Computed values

Crystal & Symmetry & Case & Method & Remark & Specific surface energy [J/m^2] \\
\hline
Ba3Ta4O12 & Im-3m & (100) surface & DFT-r2SCAN & - & 1.1 \\
(11$\bar{2}$6) LiNbO3-type LiO$_{3}$U surface & - & - & DFT-r2SCAN & may be polar & 1.2 \\
(211) chalcopyrite copper aluminium disulphide surface & - & - & DFT-r2SCAN & - & 0.8 \\
(110) intermetallic Au$_{2}$RhIn surface & P4/mmm, no. 123 & - & DFT-r2SCAN & - & 1.3 \\
(0001) intermetallic MgTi$_{4}$Co$_{5}$ surface & R$\bar{3}$m, no. 166 & - & DFT-r2SCAN & - & 2.1 \\
anilite (Cu$_{7}$S$_{4}$) & - & (010) face & r2SCAN+rVV10 & - & 0.6 \\
Mn2Fe7 & P-3m1 & (10-11) surface & DFT-r2SCAN & - & 2.2 \\
(10$\bar{1}$1) Al$_{2}$As$_{2}$O$_{7}$Sr surface & R$\bar{3}$, no. 148 & - & DFT-r2SCAN & may be polar & 0.9 \\
iron aluminum boride (Fe$_{2}$AlB$_{2}$) & Cmmm, no. 65 & (061) face & DFT-r2SCAN & - & 2.4 \\
(110) BiFO$_{6}$Ta$_{2}$ surface & Imma, no. 74 & - & DFT-r2SCAN & perhaps lowered by a distortion & 0.8 \\
(301) AsHgLiO$_{4}$ surface & I$\bar{4}$, no. 82 & - & DFT-r2SCAN & - & 0.4 \\
ErMnO3 & Pnma & (100) surface & DFT-r2SCAN & - & 1.2 \\
ZrMoO4 & Cmmm & (010) surface & DFT-r2SCAN & - & 1.2 \\
(310) intermetallic CaCuBi surface & F$\bar{4}$3m, no. 216 & - & DFT-r2SCAN & - & 0.8 \\
thorium carbide (Th$_{2}$C) & R$\bar{3}$m, no. 166 & (10$\bar{1}$4) face & DFT-r2SCAN & - & 1.0 \\
(01$\bar{1}$1) intermetallic Li$_{3}$YBi$_{2}$ surface & P$\bar{3}$m1, no. 164 & - & r2SCAN+rVV10 & - & 0.6 \\